[DFT (LDA)] tetragonal CaAl2Te4 (No. 97) (remark: doubtful: it includes the strain energy of another functional's geometry): E_form = -0.74 eV atom⁻¹
[DFT (LDA)] Pt7Cu (Fm-3m): E_form = -0.07 eV atom⁻¹